Simulation summary

Q: What does HSE06 on r2SCAN+rVV10 geometries give for layered hexagonal (held flat) Al0.75Sc0.25N with Hf on 6.25% of the cation sites and compensating vacancies on 2.08% of the cation sites (clamped to the wurtzite phase's (0001) plane at +2% biaxial strain, one quasi-random Al32Sc12Hf3N48 cell) (remark: not checked against measurements)?
A: The highest filled level relative to the wurtzite film's (aligned at the anions) is 0.67 eV and the lowest empty level relative to the wurtzite film's (aligned at the anions) is -0.20 eV.

Q: What does HSE06 on r2SCAN+rVV10 geometries give for Be-substituted ZnO in the layered hexagonal phase, kept flat, with Be at 25% cation-site occupancy (Zn₃₆Be₁₂O₄₈ SQS supercell, one configuration, coherent with wurtzite (0001) at 0% biaxial strain) (remark: not checked against measurements)?
A: The highest filled level relative to the wurtzite film's (aligned at the anions) is 0.10 eV and the lowest empty level relative to the wurtzite film's (aligned at the anions) is 0.19 eV.